With rev-vdW-DF2, we obtain for As in place of one Al atom in the top plane of the Al(111) surface a h_As above the clean-surface top atomic plane of 0.16 Å, a deviation of the arsenic atom from the regular lattice position of 0.66 Å, a shortest As–Al distance of 2.57 Å, an atoms-in-molecules (AIM) charge of arsenic of -1.41 e and a largest atomic displacement in the host lattice of 0.28 Å. With rev-vdW-DF2//r2SCAN+rVV10, we obtain for the reaction Hf(NEtMe)4 → Hf(NEtMe)3* + NEtMe* (Hf(NEtMe)4 = tetrakis(ethylmethylamido)hafnium) at a full inhibitor layer of acetic acid (bound by AcOH → C2H3O2* + ½ H2; 7.6 per nm²), less one molecule per cell, on Ru (0001), bare (slab cell with a surface area of 1.57 nm²) (remark: not checked against measurements; from a constrained structure, not a true saddle) an apparent activation energy relative to the separated reactants of 3.48 eV, a ΔE‡ (from the adsorbed state) of 4.08 eV and a change in transition-state energy due to the inhibitor (inhibited − uninhibited, most favorable site on each) of 5.80 eV. Calculations on the reaction SiIN(C(CH3)(NCH3))(CH3)* → Me-amd* + SiI* on Si-terminated IrSi(011) (axes b < a < c) (Me-amd: N,N'-dimethylacetamidinate) with r2SCAN+rVV10//rev-vdW-DF2 (remark: not checked against measurements; an adsorbate has partly split) yield a reaction energy E_rxn, non-interacting separate adsorbates of 0.52 eV. With RPBE//rev-vdW-DF2, we obtain for Ti(N(CH3)2) adsorbed on Al-terminated γ-TiAl(110) (remark: the same calculation in rev-vdW-DF2 missed its lab check) a formation energy ΔEf with respect to solid titanium and gaseous CH4, NH3 and H2 of 1.80 eV. Calculations on the fragmentation of adsorbed SiF2CH3 into CH3 and SiF2 adspecies on Si-terminated NiSi2(111) with RPBE//rev-vdW-DF2 yield a barrier height from the adsorbed reactant to the transition state of 1.75 eV. With PBEsol (partly with r2SCAN force constants) + T-matrix and Boltzmann transport, we obtain for a Zn substitutional on C (Zn_C) in 4H-carborundum (4H, C(h) site, charge state +1, 3 unpaired electrons, free-carrier scattering neglected, defect concentration 1×10²⁰ cm⁻³, directionally averaged) (remark: the same calculation in r2SCAN missed its lab check on dopants that give free carriers; the defect's scattering is probably a little low; leaves out scattering by the defect's spin or reorientation; from a small supercell, whose images affect the defect strongly) a phonon thermal conductivity at 300 K with defect-induced force-constant changes but no mass difference of 208 W/(m K). Calculations on the elementary step N(CH3)2* + * → CH3NCH2* + H* on Mo(321) with r2SCAN+rVV10//rev-vdW-DF2 (remark: the same calculation in rev-vdW-DF2 missed its lab check) yield a barrier height from the adsorbed reactant to the transition state of 0.48 eV. Calculations on the (103) twin boundary in C54 TiSi2 (with a the shortest axis and c the longest) with DFT (r2SCAN) (remark: not checked against measurements) yield a grain-boundary energy γGB of 0.776 J m-2 and an excess volume per area, ΔV/A of 0.08 Å. With RPBE on r2SCAN+rVV10 geometries, we obtain for Ni adatom on free-standing O-doped 1H-MoS2 monolayer (one upper-face S replaced by O) (remark: the same calculation in r2SCAN+rVV10 missed its lab check) a binding energy at the global-minimum site with respect to the free atom, positive if bound of 2.65 eV, a transition-state energy for penetration relative to the free atom of 1.85 eV, an energy change from an adatom on the pristine sheet to the most stable site of 0.00 eV and a transition-state energy for passing through the sheet, relative to an adatom on the pristine sheet of 4.50 eV. Calculations on B_i diffusion in rhodium monosilicide in #62 with DFT (r2SCAN) (remark: not checked against measurements) yield a migration barrier for 3D diffusion without ZPE correction of 1.52 eV and a 3D migration energy barrier Em with zero-point correction of 1.49 eV. Calculations on a Na substitutional on In (Na_In) in IGZO in #160 (ordered cell, defect charge -2, defect density 1e20 cm⁻³, scattering by free carriers not included) with PBEsol (partly with r2SCAN force constants) + T-matrix and Boltzmann transport (remark: the same calculation in r2SCAN missed its lab check on dopants that give free carriers; the defect's scattering is probably a little low; the change in the bonds probably reaches beyond the atoms calculated; the real, disordered material conducts heat much less well) yield a mean phonon scattering rate at 0.5 THz due solely to defect-induced IFC changes of 0.038 ns⁻¹, a mean phonon scattering rate at 1 THz due solely to defect-induced IFC changes of 0.54 ns⁻¹, a mean phonon scattering rate at 1.5 THz due solely to defect-induced IFC changes of 2.8 ns⁻¹, a mean phonon scattering rate at 2 THz due solely to defect-induced IFC changes of 35 ns⁻¹, a mean phonon scattering rate at 3 THz due solely to defect-induced IFC changes of 72 ns⁻¹ and a mean phonon scattering rate at 4 THz due solely to defect-induced IFC changes of 67 ns⁻¹. Calculations on a surface O atom (bonded to H and Si, and to Hf of the adsorbate; level with the adsorbate-free surface's top heavy atom) beside the adsorbed product of the step O-HfI3* + NH3 → O-HfI2(NH2)* + HI (earlier: HfI4 binds at O-H and loses I as HI) on silanol-terminated SiO2 (α-cristobalite, (101) face) with 4.9 single ≡Si–OH sites per nm² (surface concentration Γ = 0.61 nm⁻²) with r2SCAN+rVV10 (remark: the product may have lower forms) yield a bond length d(O-H) of 0.97 Å, a bond length d(O-Si) of 1.67 Å and an O–Hf bond length to the adsorbate of 2.38 Å.